crystal & space group & system & method & remark & result \\
\hline
PdNi3 & P21/m & (010) surface, 7.2 Å film & DFT (PBEsol) & - & theoretical E$_g$ 0.00 eV \\
trigermanium tetranitride & - & (0001) thin film, about 8 Å thick & DFT (PBE) & - & ionisation energy 5.93 eV \\
InGaS2 & R3m & sheet, 1 layer & PBE+D3 & doubtful & electron affinity (EA) 4.30 eV \\
monoclinic molybdenum(IV) telluride & P2$_1$/m, no. 11 & two-dimensional (2D) nanosheet, 1 layer & PBE+D3(BJ) & - & cleaving energy 0.58 J m-2 \\